DFT results

HSE06 on r²SCAN geometries predicts that a Zn atom (bonded to 5 O; 2.60 Å from the defect) at interstitial H (charge +1; as a hydroxyl; nearest metals Ga at 2.3 Å, Ga at 2.4 Å, Zn at 2.6 Å, Zn at 2.6 Å and Ga at 2.9 Å) in amorphous InGaZnO4 (remark: such values missed their lab check; a learned potential made the glass) has a nuclear quadrupole coupling constant C_Q of ⁶⁷Zn of -30.3 MHz.